[GGA-PBEsol] AuBi [P21/m]: mean distance from the Bi site to its 6 nearest neighbours = 3.024 Å
[r2SCAN+rVV10] monoclinic SnBi2GeSb2Te8 [Pm, No. 6]: mean distance from the Bi site to its 6 nearest neighbours = 3.159 Å
[r²SCAN] monoclinic Cu2BiYTe4 [P2/m, No. 10]: mean distance from the Bi site to its 6 nearest neighbours = 3.127 Å
[r²SCAN] SnBiTe3 [P21/m]: mean distance from the Bi site to its 6 nearest neighbours = 3.167 Å
[HSE] monoclinic AlBiO3 [P2_1/m, No. 11]: mean distance from the Bi site to its 6 nearest neighbours = 2.398 Å
[GGA-PBEsol] monoclinic Zr2HfBiN4 [P2/m, No. 10]: mean distance from the Bi site to its 6 nearest neighbours = 2.476 Å
[GGA-PBEsol] monoclinic BiSn3Ni4 [Cm, No. 8]: mean distance from the Bi site to its 6 nearest neighbours = 2.644 Å
[r²SCAN] monoclinic Bi2SSe2 [C2/m, No. 12]: mean distance from the Bi site to its 6 nearest neighbours = 2.912 Å
[r²SCAN] BiHf5N4 [C2/m]: mean distance from the Bi site to its 6 nearest neighbours = 3.135 Å